Calculations on orthorhombic CaLa<sub>2</sub>O<sub>4</sub> (Cmcm, no. 63) with DD-r2SCANH yield a computed band-gap energy of 5.00 eV.

With DFT (LDA), we obtain for tetragonal Cd<sub>4</sub>SnSe<sub>5</sub> (I-4, no. 82) (keeping the Cd<sub>4</sub>ZnSe<sub>5</sub> lattice) a computed band-gap energy of 1.36 eV.

With DFT-r2SCAN, we obtain for an isolated sheet of stannic sulfide (in-plane ε<sub>xx</sub> = ε<sub>yy</sub> = +2.4%) a computed band-gap energy of 2.01 eV.

Calculations on RuCo4Ni (P3m1) with DFT (LDA) yield a computed band-gap energy of 0.00 eV.

With SCAN, we obtain for monoclinic Pb<sub>5</sub>S<sub>2</sub>Se<sub>2</sub>Te (C2/m, no. 12) a computed band-gap energy of 0.57 eV.

Calculations on NaZrPO5 (C2/c) (+2.4% biaxial strain in the (001) plane) with DD-r2SCANH yield a computed band-gap energy of 7.44 eV.

Calculations on LaInZnTeSe2 (Pm) with DD-r2SCANH yield a computed band-gap energy of 1.69 eV.

Calculations on trigonal NbW<sub>3</sub>S<sub>3</sub>Se<sub>5</sub> (P3m1, no. 156) with rev-vdW-DF2 yield a computed band-gap energy of 0.00 eV.

With PBEsol+DMFT, we obtain for hexagonal WNb<sub>2</sub>S<sub>4</sub>Se<sub>2</sub> (P-6m2, no. 187) a computed band-gap energy of 0.00 eV.

With DFT-HSE06, we obtain for orthorhombic PbZn<sub>3</sub>SSe<sub>3</sub> (Pmm2, no. 25) (uniaxially strained by +1.5% along [010], zero transverse strain) a computed band-gap energy of 1.42 eV.

Calculations on triclinic C<sub>8</sub>H<sub>12</sub>P<sub>4</sub> (P-1, no. 2) with vdW-DF3-opt2 yield a computed band-gap energy of 2.02 eV.

Calculations on Cu3AgZn2Si2Te8 (C2) (+1% biaxial strain in the (010) plane, other dimensions held) with ωB97X yield a computed band-gap energy of 5.09 eV.

Calculations on orthorhombic InAl<sub>4</sub>NAs<sub>4</sub> (Imm2, no. 44) (keeping the GaAl<sub>4</sub>NAs<sub>4</sub> lattice) with DFT-HSE06 yield a computed band-gap energy of 1.12 eV.

Calculations on orthorhombic ScFeC<sub>2</sub> (Amm2, no. 38) ((001)-plane biaxial strain: +1.6%) with DFT (LDA) yield a computed band-gap energy of 0.00 eV.

With DFT-r2SCAN, we obtain for tetragonal Cs<sub>2</sub>AuH<sub>5</sub> (I4mm, no. 107) ((001) plane strained biaxially by -3%, remaining dimensions unchanged) a computed band-gap energy of 1.53 eV.

With DFT-HSE06, we obtain for tetragonal MgPd<sub>5</sub>Al<sub>4</sub> (P4/mmm, no. 123) ((100)-plane biaxial strain: -3%) a computed band-gap energy of 0.00 eV.

With r2SCAN+D3(BJ), we obtain for triclinic C<sub>10</sub>H<sub>6</sub>N<sub>2</sub>O<sub>2</sub> (P-1, no. 2) a computed band-gap energy of 2.04 eV.

With DFT (LDA), we obtain for orthorhombic SrNb<sub>2</sub>O<sub>5</sub> (Cmmm, no. 65) a computed band-gap energy of 0.00 eV.

Calculations on tetragonal NbMo<sub>2</sub>CrN<sub>2</sub> (P4mm, no. 99) ((001)-plane biaxial strain: +2%) with DFT-HSE06 (remark: doubtful) yield a computed band-gap energy of 0.00 eV.

Calculations on rhombohedral V<sub>2</sub>CrMn<sub>3</sub> (R-3m, no. 166) (keeping the Mo<sub>2</sub>CrMn<sub>3</sub> lattice) with DFT-r2SCAN yield a computed band-gap energy of 0.00 eV.

Calculations on cubic antiperovskite Ba<sub>3</sub>SnO with WC+SOC yield a computed band-gap energy of 0.00 eV.

Calculations on monoclinic YGaN<sub>2</sub> (C2/m, no. 12) (keeping the YInN<sub>2</sub> lattice) with DFT-PBEsol yield a computed band-gap energy of 0.76 eV.

With PBEsol+SOC, we obtain for Ga2Al4P5As (P3m1) (-4.5% biaxial strain in the (0001) plane, other dimensions held) a computed band-gap energy of 0.57 eV.

Calculations on AlAs2GaN4 (I-4) with DFT-HSE06 yield a computed band-gap energy of 0.00 eV.